Computed values

## Ba1 Mg2 N6 Sr1 Ta2 [P2_1/m, monoclinic]
r2SCAN results
magnetic moment per atom: 0.0 μB per atom